At the HSE06 on r2SCAN geometries level, an O atom (bonded to 1 Ga and 2 Zn at 1.80 to 2.11 Å) in low-density a-InGaZnO₄ model with ρ = 4.75 g·cm⁻³ (pristine, quenched model 8) (remark: such values missed their lab check; a learned potential made the glass) shows a quadrupole coupling C_Q of ¹⁷O of 4.73 MHz.